{"formula": "NiO", "sg": "R-3m", "case": "+0.75% uniaxial strain along [1-100]", "xc": "GGA-PBEsol", "remark": "doubtful", "hole mass (harmonic mean over directions) [m_e]": 0.900, "experiment": "unstrained NiO (rocksalt, Fm-3m): hole mass = 6 m_e"}
{"formula": "C12H12S4", "sg": "C2/m", "case": "at 4.5 GPa", "xc": "r²SCAN", "hole mass (harmonic mean over directions) [m_e]": 2.735}
{"formula": "As₄Se₂S₃", "sg": "C2/c, #15", "xc": "PET-OMAD-S+D3(BJ) (machine-learned potential)", "volume [Å³/atom]": 22.4}
{"formula": "Rh₆Pt", "sg": "C2/m, #12", "xc": "MACE-MPA-0 (machine-learned potential)", "energy of formation [eV/atom]": -0.01}
{"formula": "TiCo₂Si₆", "sg": "P3̄m1, #164", "xc": "GGA-PBEsol", "density of states within about 0.2 eV of the Fermi level [states/eV per atom]": 0.354}
{"formula": "Ga₄Al₃Sb₂As₅", "sg": "R3m, #160", "xc": "r²SCAN", "remark": "doubtful: the gap is so narrow that the bands may be inverted", "mean electron mass [m_e]": 0.08}
{"formula": "VMo₃S₇Se", "sg": "Cm, #8", "case": "-3% [001] uniaxial strain", "xc": "HSE06+D3(BJ)", "theoretical band gap [eV]": 0.00}
{"formula": "Sr₃As₂ (strontium arsenide)", "sg": "Fdd2, #43", "xc": "r²SCAN", "transverse speed of sound in a polycrystal [km/s]": 1.922, "elastic Debye temperature [K]": 191.9}